When AgScSe$_4$Ti (Imma) is calculated with DFT (PBEsol), the formation energy from the elements is -1.08 eV atom⁻¹.
We ran r2SCAN meta-GGA on Ag$_2$SSiTe$_2$ (Cmc2$_1$) and found that its formation energy from the elements is -0.18 eV atom⁻¹.
We ran MS2 on Ba2CuAg3O4 (C2/m) (remark: doubtful: it includes the strain energy of another functional's geometry) and found that its formation energy from the elements is -1.26 eV atom⁻¹.
When CdCu$_2$GeSe$_2$Te$_2$ (Fmm2) is calculated with PET-MAD-S 1.6 (machine-learned potential), the formation energy from the elements is -0.31 eV atom⁻¹.